Calculated properties

When the solute Ru on the (111) surface of Ir [Fm-3m] (unreconstructed, with the B step (close-packed, with a triangular microfacet), on the vicinal (332) surface with terraces 12.5 Å wide, one Ru per 8.1 Å of step, with Ru in place of a top-layer Ir atom at the step's foot) is calculated with PBEsol, the μ(Ru) is 0.0 μ_B.